DFT results

amorphous InGaZnO4 of low density (5.24 g/cm³), In atom (bonded to 6 O at 2.09 to 2.33 Å), defect-free, quenched sample 6
functional: DFT (r2SCAN)
remark: such values missed their lab check, which had only other elements; a learned potential made the glass
¹¹⁵In NMR quadrupolar coupling parameter C_Q: -191 MHz
quadrupolar asymmetry parameter ηQ: 0.73